First-principles data

* zircon (ZrSiO4), V_O–N_O, q = -1: r2SCAN (remark: such values missed their lab check, which had only other elements) ΔE_B(Zr 3d) w.r.t. perfect bulk (initial-state approx., 1 atom, 1.7 Å from defect center) -0.74 eV, ΔE_B(Zr 3d) w.r.t. perfect bulk (initial-state approx., 1 atom, 1.8 Å from defect center) -1.15 eV
* reaction SiCl4* → SiCl3* + Cl* on Si-terminated ZrSi2(021) (axes c < a < b): optB88-vdW//rev-vdW-DF2 (remark: not checked against measurements) energy change of the surface reaction, each species adsorbed on its own -1.61 eV
* SiH3-GeH3 + NH4⁺/F⁻ (aqueous Si–Ge cleavage, SiGe cluster model), 3 more waters included explicitly, 1 mol dm⁻³ etchant with its components already associated, proceeds associatively: ωB97M-V/C-PCM//B3LYP-D4 (remark: this method missed its lab check; the change with temperature is unreliable; ωB97M-V's barriers for Ge and SiGe are far above those from measured etch rates) log10 of the per-bond transition state theory rate in s⁻¹ at 80 °C with 1 M preformed etchant complex 1.6
* bare (0001) face of beta-Si3N4, N atom (in C11H22HfN3; bonded to 2 C and Hf, and to Si of the surface; one of 2 alike) of reacted HfCp(NMe2)3 (split into C11H22HfN3 (on N and Si) and H (on N)), areal coverage of 0.67 per square nanometer: PBEsol ΔSCF on r2SCAN+rVV10 geometries (remark: not checked against measurements; the surface is metastable, as it has a lower form; other products may be lower) nitrogen 1s core-electron binding-energy shift relative to N bonded to 2 C and Hf in gaseous HfCp(NMe2)3, averaged over 3 such atoms 1.71 eV
* amorphous In-Ga-Zn oxide (In:Ga:Zn = 2:3:1), O atom (bonded to 1 In and 2 Ga at 1.84 to 2.08 Å), defect-free, quenched sample 6: r2SCAN (remark: such values missed their lab check; a learned potential made the glass; the sign means little, as η is near 1) ¹⁷O NMR quadrupolar coupling parameter C_Q 3.85 MHz, asymmetry parameter η of the electric field gradient tensor 0.90
* adsorbate-free AlSb(110), neutral P atom on Sb's site, slab model with a 1.61 nm² lateral cell: rev-vdW-DF2//r2SCAN+rVV10 (remark: r2SCAN+rVV10 missed its lab check) E_seg (layer 6 → top layer), negative if favorable 0.24 eV, total-energy difference E_2nd layer − E_6th layer -0.06 eV, subsurface segregation energy from layer 6 to layer 3, negative if favored 0.07 eV, segregation energy from layer 6 to layer 4, negative if favorable -0.01 eV
* surface-hydroxylated m-HfO2(-111) (2.3 OH_t and 2.3 OH_br per nm²), surface Hf atom (bonded to 6 O, and to N of the adsorbate; 1.5 Å below the adsorbate-free surface's top heavy atom) beside the adsorbed product of the step O-H* + Ta(NMe2)5 → O-Ta(NMe2)4* + HNMe2, areal coverage of 0.76 per square nanometer: r2SCAN+rVV10 (remark: the product may have lower forms) shortest Hf-O bond distance 2.04 Å, maximum Hf–O bond length 2.21 Å, Hf–N bond length to the adsorbate 2.36 Å
* clean Ru(0001), band of the skeletal bend at C bonded to Co, O and three Ru (one mode per cell) at the reacting site after the step CoCp(CO)2 → Co(C5H5)(CO)* + CO*, computational cell 1.0 nm² in area: rev-vdW-DF2 (remark: such values missed their lab check in r2SCAN+rVV10; the product may have lower forms) harmonic wavenumber 318 cm⁻¹
* 16-formula-unit anatase TiO2 cell containing 1 substitutional Dy_Ti and 1 interstitial H_i, most stable configuration found, fully relaxed, Pm symmetry, ideal anatase axes, a ≤ b: PBEsol on r2SCAN+rVV10 geometries (remark: not checked against measurements) mean Born effective charge Z*_aa of O -3.07 e, bb component of the Born effective charge tensor averaged over O sites -3.14 e, Born effective charge along c averaged over all O ions -2.76 e, mean Born effective charge Z*_aa of H 0.49 e, bb component of the Born effective charge tensor averaged over H sites 0.64 e, Born effective charge along c averaged over all H ions 0.39 e
* ZnO, V_O–S_O, total spin moment of 0 μB in the +2 charge state and 1 μB in the +1 charge state, with a metastable structure in the +1 charge state: HSE06 (remark: one charge is never the lowest (negative U); from an extrapolated curve; such barriers missed their lab check, and real ones can be far lower) classical activation energy for electron capture at charge +2, from the CC diagram 0.06 eV, Marcus electron-capture barrier, q = +2 0.07 eV, activation barrier for capture of a hole at charge +1, Marcus model 0.12 eV
* acetic acid adsorbed on Ge(111), with one Cl on each top Ge atom, coverage 0.80 × 10¹⁴ cm⁻², molecular state: r2SCAN+rVV10 minimum nonbonded O(ads)···Cl(surf) distance 3.19 Å, largest C-H bond length change upon adsorption 0.003 Å, largest C-O bond length change upon adsorption 0.002 Å, largest O-H bond length change upon adsorption 0.001 Å
* corundum (Al2O3), Si_Al–C_Al, charge -1, spin 1/2, about C1 symmetry, nucleus: Al with 6 O at 1.83 to 2.10 Å, 3.13 Å from the atom with the most spin: HSE06 (remark: the isotropic part lacks core polarization) isotropic ²⁷Al HFCC 13.3 MHz, axial part b of the aluminum-27 hyperfine interaction (A∥ = A_iso + 2b) 1.49 MHz
* a-SnO2:H_i, averaged across sites: r2SCAN + transition-state theory (remark: a learned potential made the glass; not checked against measurements) log10 proton hopping rate [s⁻¹], lowest-E_a jump to a neighboring O, charge +1, 100 °C 5.7, log10 proton hopping rate [s⁻¹], lowest-E_a jump to a neighboring O, charge +1, 250 °C 7.7, log10 proton hopping rate [s⁻¹], lowest-E_a jump to a neighboring O, charge +1, 400 °C 8.8
* biaxially strained (+1.5%) clean Si(001)-(2×1), reaction SiH2Cl2(g) → SiHCl2* + H* (dissociative adsorption) at the two atoms of one dimer (bare Si and bare Si), slab model with a 2.44 nm² lateral cell: rev-vdW-DF2//r2SCAN+rVV10 (remark: r2SCAN+rVV10 missed its lab check on barriers) activation energy with respect to the adsorbed reactant 0.31 eV, effective energy barrier (largest climb from any state to any later state on the path) 0.31 eV
* clean Al(111), band of the antisymmetric Si-C stretch of CH3 bonded to Si (mixed with the rock of CH3 bonded to Si; 2 modes per cell) at the reacting site before the step SiMe3* → SiMe2* + Me* (earlier: SiMe3(NMe2) dissociates at its bond to NMe2), computational cell 1.1 nm² in area: r2SCAN+rVV10 (remark: such values missed their lab check in r2SCAN+rVV10) intensity-weighted centroid of the harmonic frequencies 675 cm⁻¹
* SrZrO3 in the perovskite structure with 1 Nb and 1 N substituting for Zr and O, respectively, per 8 f.u., minimum-energy configuration among those examined, symmetry P1, at zero applied stress: r2SCAN+rVV10 (remark: not checked against measurements) O weight at the valence band maximum (VBM) 0.45, N weight at the valence band maximum (VBM) 0.39, Nb weight at the valence band maximum (VBM) 0.11, Nb contribution to the conduction band minimum 0.51, Zr contribution to the conduction band minimum 0.36, O contribution to the conduction band minimum 0.08
* interstitial O near the interface of Al2O3 on GaN(0001), 3.2 Å into the GaN from interface 1, the Ga face, (0001), of GaN against Al2O3, bonded to 4 Ga at charge +2, bonded to 2 Ga + 1 N at charge 0, Fermi level at the VBM of GaN, against O2 molecules: r2SCAN (remark: one site in one model; includes a wider rearrangement of the stack; the defect moves or rebonds away from this site; not checked against measurements) ΔH_f (q = +2) -0.01 eV, ΔH_f (q = +1) 0.78 eV
* pristine anatase TiO2(101), O atom (bonded to Ru, and to Ti of the surface; one of 2 alike) of intact adsorbed RuO4, areal coverage of 0.86 per square nanometer: r2SCAN on r2SCAN+rVV10 geometries net Bader charge of the oxygen atom in the ground state -0.63 e
* cubic Cu (Fm-3m, No. 225), Fe on Cu's site at the top of the slip by 1/2[1-10] on (110): RPBE on r2SCAN geometries (remark: not checked against measurements) E_seg at the site nearest the fault plane, negative for binding 0.047 eV
* reaction Ti(CH3CH(CH3)O)* → Ti(CH3C(CH3)O)* + H* on Si/Ti-terminated Ti5Si3(0001): optB88-vdW//rev-vdW-DF2 (remark: this method puts whole depositions too far uphill; the program warned about an electronic state) energy change of the surface reaction, each species adsorbed on its own -0.94 eV
* single Ta atom adsorbed on Au(111): transition-state theory on PBEsol (remark: the same calculation in r2SCAN+rVV10 missed its lab check on barriers; the adatom is metastable, as it's lower once it enters or rearranges the surface; the prefactor is assumed, and may be tenfold off; only a scale, as the barrier is under 3 kT) per-path rate constant for hopping in the lowest-barrier direction at 250 °C 1.3e+12 s⁻¹, per-path rate constant for hopping in the lowest-barrier direction at 400 °C 2.6e+12 s⁻¹
* monoclinic ZrO2, Si_Zr–Hf_Zr, defect charge 0, C1 point symmetry: PBEsol at r2SCAN's lattice (remark: the structure may be metastable in r2SCAN) mean Si–O distance (defect Si to 3 O neighbours) 1.670 Å
* S on Si's site with added H near the interface of pseudomorphic Si0.75Ge0.25 on Si(001), in the Si0.75Ge0.25, 3.3 Å away from interface 1: HSE06 (remark: one site in one model; not checked against measurements) passivation energy referenced to molecular H2 (negative = exothermic, E_F at mid-gap of Si0.75Ge0.25) -0.30 eV
* [Ba(C6H4O2)(H2O)6](aq) + H2O ⇌ [Ba(C6H4O2)(OH)(H2O)6]⁻(aq) + H⁺(aq), ligand, in any protonation state: catecholate: ωB97M-V/C-PCM//B3LYP-D4 with no outer waters and a literature proton hydration energy (remark: the same calculation in ωB97M-V/SMD missed its lab check) −log₁₀ K_a (T = 25 °C) 16.8
* a Si dangling bond (backed by two N and one O) with added S near the interface of Si4O5N2 on Si(001), 1.9 Å into the amorphous Si4O5N2 from interface 1: HSE06 (remark: one site in one model) M_tot (spin) for charge state 0 1 μ_B, distance from the S atom to its nearest bonded neighbor, Si, in the 0 charge state 2.104 Å, IAO charge of the S atom, charge state 0 -0.22 e, largest Hirshfeld atomic magnetic moment, on S, in charge state 0 0.80 μ_B
* rock salt ZnO with Li on 25% of the cation sites and In on 25% of the cation sites, stress-free, one quasi-random Zn24Li12In12O48 cell: HSE06 on r2SCAN+rVV10 geometries (remark: the same calculation in r2SCAN+rVV10 missed its lab check) total energy difference with respect to the wurtzite phase 18.4 meV per formula unit
* In2O3 with an amorphous structure, In atom (bonded to 6 O; 2.97 Å from the defect) at an O vacancy (charge +2; the missing O was bonded to 3 In; nearest metals In at 2.2 Å, In at 2.4 Å, In at 2.6 Å, In at 3.0 Å and In at 3.4 Å): LAK on r2SCAN geometries (remark: such values missed their lab check, which had only other elements; a learned potential made the glass) QCC C_Q for In-115 -165 MHz
* B1-phase AlN with Be occupying 12.5% and Sn occupying 12.5% of cation sites, unstressed, disorder represented by a single Al36Be6Sn6N48 quasirandom cell: PBEsol (remark: not checked against measurements) cell parameter a 4.123 Å
* GaN, Sn_Ga–Li_Ga, charge -1, Cs symmetry, local vibrational mode: the 2nd highest of 9, mostly of atoms other than the defect's Li: PBEsol at r2SCAN's lattice (remark: may lie within the host's longitudinal optical band) harmonic wavenumber 734 cm⁻¹
* hexagonal ZrB2 (P6/mmm, No. 191), Cl_i, in equilibrium with HCl and H2 at 1 bar each, compound phases excluded: RPBE on rescaled r2SCAN geometries (remark: not checked against measurements) log₁₀ solubility of Cl (Cl/host atomic ratio) at 100 °C -168.0, log₁₀ solubility of Cl (Cl/host atomic ratio) at 400 °C -95.6, log₁₀ solubility of Cl (Cl/host atomic ratio) at 800 °C -61.9
* orthorhombic IrSi (Pnma, No. 62), vacancy-assisted Nb migration, at an Ir lattice site with a paired Ir vacancy, cell axes ordered b < a < c: optB86b-vdW on r2SCAN geometries (remark: the same calculation in r2SCAN missed its lab check; an upper bound) activation energy for diffusion with a frozen-in vacancy concentration 2.69 eV
* individual Pd atom on an uncovered RuAl(110) substrate: r2SCAN+rVV10 (remark: this method missed its lab check on metal adatoms; the slab's magnetism may be an artefact) adsorption energy relative to the free atom (negative = bound) -4.305 eV